DFT results

HSE06 at r²SCAN's lattice predicts that a pair made of O-site N and Al-site Mg in alpha-alumina (charge state +3, C1 symmetry) has an average N–O bond length over 2 bonds to the defect N of 1.344 Å.